KNbO3 with the perovskite structure ((001) thin film at a biaxial misfit strain of +1%, Amm2 symmetry, a ≤ b in pseudocubic notation) was studied in PBEsol on r2SCAN+rVV10 geometries (remark: not checked against measurements), where its average potassium Born charge along a equals 1.17 e, its mean Born effective charge Z*_bb of K equals 1.17 e, its average c-axis Born charge of potassium equals 1.14 e, its average niobium Born charge along a equals 7.35 e, its mean Born effective charge Z*_bb of Nb equals 7.35 e and its average c-axis Born charge of niobium equals 8.86 e.